- w-AlN, vanadium substituting for aluminum, charge +1, spin 1/2, about Cs symmetry, nucleus: Al with 4 N at 1.87 to 1.93 Å, 3.07 Å from the atom with the most spin, mean of 2 alike: PBEsol on HSE06 geometries (remark: not a gapped ground state in this method; sensitive to the k-mesh; the isotropic part lacks core polarization) ²⁷Al isotropic hyperfine coupling constant 15.3 MHz, axial part b of the aluminum-27 hyperfine interaction (A∥ = A_iso + 2b) 1.10 MHz
- amorphous indium gallium zinc oxide with an atomic ratio of In:Ga:Zn = 3:1:1, Zn atom (bonded to 5 O; 2.32 Å from the defect) at an O vacancy holding one H (charge +1; as H on metal; the missing O was bonded to 2 In, 1 Ga and 1 Zn; nearest metals Ga at 1.8 Å, Zn at 2.3 Å, In at 2.6 Å, In at 2.9 Å and In at 3.1 Å): r²SCAN (remark: not checked against measurements; a learned potential made the glass; without the cell's charged background, about 0.2 eV higher per unit of positive charge; with the core hole its sign may differ) initial-state contribution to the Zn 1s binding energy shift from the average over Zn atoms in the defect-free film 0.29 eV, change in the atom's initial-state Zn 1s binding energy on introducing the defect 0.24 eV
- zinc blende Al0.67Sc0.33N co-doped with 8.33% Zn and 8.33% Ti on the cation sites, fully relaxed, single Al24Sc16Ti4Zn4N48 SQS: r2SCAN+rVV10 (remark: not checked against measurements) energy difference from the wurtzite phase, E − E_wurtzite 103.6 meV per formula unit
- TiN(111), with a full layer of NH in the places of the next N, reaction N-H* + Zr(NMe2)4 → N-Zr(NMe2)3* + HNMe2 (first ligand exchange), 0.93 nm² supercell: rev-vdW-DF2//r2SCAN+rVV10 (remark: r2SCAN+rVV10 missed its lab check on barriers; a higher saddle may lie on the way; crowded by its periodic images) activation energy from the adsorbed state 0.57 eV, transition state energy with respect to the isolated reactants -0.26 eV, E_b,rev referenced to the adsorbed products 0.62 eV, energetic span of the reaction path, desorption included (largest rise from any state to a later one) 0.57 eV